Crystal & Space group & System & Functional & Remark & Result \\
\hline
monoclinic NbSn2Se6 & C2/m & - & r2SCAN-L & - & calculated band gap E_g 0.00 eV \\
cubic Rh3Bi2S2 & I213 & Br-on-S substitution, 1 out of 8 & optB88-vdW & doubtful: it includes the strain energy of another functional's geometry & substitutional energy 0.73 eV \\
YNi2Sb2 & - & thin film exposing the (100) face, ca. 9 Å thick, in the ordered crystal's own setting, outermost Ni sites occupied by Pd & hybrid DFT (HSE06) & - & vacuum work function 4.41 eV \\
Hg2SeTe & P-4m2 & - & hybrid DFT (HSE06) & - & calculated band gap E_g 0.00 eV \\
TaSn2 & Fddd & (100) surface, 8.4 Å film & DFT (r2SCAN) & - & mean density of states in a window of roughly ±0.2 eV centred on E_F 0.598 states/eV per atom \\
ZnIn2VO6 & P1 & neutral In vacancy (site 1 of 2), 30-atom cell & DFT (LDA) & - & total spin moment m_s of the cell 0.000 μ_B; largest on-site spin moment 0.000 μ_B \\
beta-Ba2TiO4 & - & Cs-on-Ba substitution (6-fold site), 1 out of 8 & SevenNet-l3i5 (machine-learned potential) & - & substitutional energy 3.56 eV \\
cubic In3BN4 & P-43m & neutral H interstitial defect, 64-atom supercell & DFT (r2SCAN) & - & largest displacement of a host atom 0.821 Å \\